First-principles data

Calculations on the (100) surface of FeCo3Pd3 [Imm2] (4.0 Å film) with PET-OMat-S (machine-learned potential) yield a surface energy σ of 1.89 J m⁻².

Calculations on a (110)-oriented surface of Ti2NbRh3 [P4/mmm, no. 123] (8.2 Å film) with DFT-PBEsol yield a surface energy σ of 2.28 J m⁻².

With PBEsol+DMFT, we obtain for MoAl [Fd-3m, no. 227] a largest long-lived d-shell local moment in the paramagnetic state of 0.043 μB, a largest instantaneous d-electron local moment of 1.726 μB and a quasiparticle mass enhancement factor m*/m_b of 1.088.

With r2SCAN+rVV10, we obtain for a 2D sheet of CrSb3S8 [R-3m, no. 166] (1 layer) a work function φ of 5.50 eV.